DFT results

Cs₆RbSiAs₇S₁₅ (space group #1) was studied in r2SCAN+rVV10, where its bulk modulus B equals 14 GPa.
HfGe₂O₆ (space group #136) was studied in r2SCAN meta-GGA, where its bulk modulus B equals 238 GPa.